Computed values

TiI* to Ti* + I* step over Al-terminated Al3Ti(110) pre-covered by C at 10.7 per nm², periodic surface cell of 1.4 square nanometres by harmonic transition-state theory on RPBE//rev-vdW-DF2 (remark: the surface itself rearranges; the layer has a lower arrangement that the search missed; may include a further rebuilding of the surface) → log10 kf(200 °C) in s⁻¹ 9.7, log10 kf(300 °C) in s⁻¹ 10.1, log10 kf(400 °C) in s⁻¹ 10.4
beta-Si3N4, (Si_N + Si_N) complex, charge +1, spin 1/2, on the N site with 3 Si at a mean 1.73 Å and the N site with 3 Si at a mean 1.73 Å, about C3 symmetry, nucleus: Si with 4 Si at 2.20 to 2.43 Å, part of the defect, 2.43 Å from the atom with the most spin by HSE06 (remark: this charge is never the stable one; the isotropic part lacks core polarization) → smallest-magnitude principal value of the ²⁹Si hyperfine tensor -14.0 MHz, ²⁹Si A-tensor principal component of second-largest magnitude -14.0 MHz, ²⁹Si A-tensor eigenvalue of greatest magnitude -142 MHz
hydroxylated α-cristobalite SiO2(101) (single silanols, 4.9 OH/nm²), band of the antisymmetric Mo-Cl stretch of Cl bonded to Mo (one mode per cell) at the reacting site after the step O-MoCl4* + AlMe3 → O-MoMeCl3* + AlMe2Cl (earlier: MoCl5 binds at O-H and loses Cl as HCl), slab model with a cell area of 1.6 nm² by r2SCAN+rVV10 (remark: not checked against measurements; the product may have lower forms; less sure, as it couples to atoms that were held) → infrared intensity per cell for polarization perpendicular to the surface 2.8 km/mol
H-terminated 4H-SiC(0001) (one H per top Si) with 9.2 H per nm² replaced by Br, reaction H(surface) + HBr(g) → Br(surface) + H2(g), in-plane supercell area: 0.98 nm2 by rev-vdW-DF2//r2SCAN+rVV10 (remark: r2SCAN+rVV10 missed its lab check on metals; a rebuilt layer, which a real surface needn't reach; on the hexagonally stacked one of this polytype's two terraces) → ΔEr averaged over coverage from 0 to this value -0.31 eV, ΔEr averaged over the coverage interval starting at 6.1 nm⁻² and ending at this coverage 0.49 eV
LaCl3(10-10), reaction La* + 3 Cl* + 2 THF(g) → La vacancy + LaCl3(THF)2(g) at a top La atom (originally bonded to 8 Cl), in-plane supercell area: 1.96 nm2 by r2SCAN+rVV10 (remark: not checked against measurements) → overall reaction energy, normalised to the number of atoms removed 2.51 eV
reaction Hf(NH3)(Cp)* → Hf(NH3)* + (Cp)* on Hf/N-terminated HfN(100) by RPBE//rev-vdW-DF2 (remark: this method puts whole depositions too far uphill) → energy change of the surface reaction, each species adsorbed on its own 0.83 eV
gaseous BiPh2, name: diphenylbismuth by binary-encounter-Bethe (BEB) theory on G0W0 levels//ωB97X-D3(BJ) (remark: not checked against measurements) → 8 eV total electron ionisation (EI) cross-section 0.206 Å², 10 eV total electron ionisation (EI) cross-section 1.37 Å², 12 eV total electron ionisation (EI) cross-section 3.77 Å², 15 eV total electron ionisation (EI) cross-section 8.02 Å², 20 eV total electron ionisation (EI) cross-section 15.4 Å², 30 eV total electron ionisation (EI) cross-section 25.5 Å²
diffusion of the interstitial Cu along the (10-12) twin boundary in WC-type TaN by r2SCAN (remark: not checked against measurements) → [1-210] migration barrier 0.51 eV, [10-1-1] migration barrier 4.83 eV
gas-phase ion-pair formation e⁻ + Ti(NH2)2(NMe2) → Ti(NH2)2⁻ + NMe2⁺ (rearranged) + e⁻ by PBE0-D3(BJ)//ωB97X-D3(BJ) (remark: not checked against measurements) → 0 K thermochemical threshold energy 9.05 eV
(2×1) dimer reconstruction of silicon (100) bearing one chemisorbed hydrogen atom on each dimer atom, reaction Si-H* + Ta(NMe2)5 → Si-NMe2* + TaH(NMe2)4 (ligand's swap with surface hydrogen), computational cell spanning 1.18 nm^2 by HSE06-D3(BJ)//r2SCAN+rVV10 (remark: not checked against measurements) → ΔE_ads of the pre-reaction complex (negative when bound) -0.95 eV, ΔE_rxn (separated reactants → separated products) -0.04 eV, reaction energy from isolated reactants to adsorbed products (before desorption) -0.01 eV, energy of desorption of the volatile reaction product -0.03 eV
CH3CH2OH* on Ru(0001) bearing 3.1 pre-adsorbed N,N′-dimethylacetamidinate (Me-amd) ligands per nm², 1.59 nm² cell, Me-amd: N,N'-dimethylacetamidinate by RPBE//rev-vdW-DF2 (remark: the same calculation in rev-vdW-DF2 missed its lab check on clean surfaces; the clean surface's cell may differ in width; it binds differently on the clean surface) → ΔE_ads relative to the clean surface (positive = weaker adsorption) 0.81 eV
pristine Pd(111), ordered monolayer of the thiol C6H6S (R-SH → RS* + ½ H2, R = phenyl), 4.36 molecules/nm², 2 per cell by optB88-vdW on rev-vdW-DF2 geometries (remark: this kind of calculation missed its lab check; r2SCAN+rVV10's magnetism here may be an artefact; such changes were mostly too negative; noisy by about 0.05 eV) → work function change upon coating -1.81 eV